{"compound": "AlW3", "space_group": "Fm-3m, #225", "system": "(111) slab", "method": "DFT (r2SCAN)", "γ_surf [J/m²]": 2.95}